Simulation summary

crystal & case & theory & remark & ¹⁷O quadrupole coupling C_Q (eQV_zz/h) [MHz] \\
\hline
a-InGaZnO₄ cooled at a rate of 3 × 10¹² K/s & O atom (bonded to 2 Ga and 1 Zn; to 3 Ga and 1 Zn without the defect; 3.09 Å from the defect) at an O vacancy holding two H (charge +2; as one H on metal and a hydroxyl; the missing O was bonded to 2 In and 1 Ga; nearest metals Ga at 1.9 Å, In at 2.0 Å, In at 2.3 Å, Ga at 3.3 Å and Zn at 3.6 Å) & HSE06 on r2SCAN geometries & such values missed their lab check; a learned potential made the glass & 3.77 \\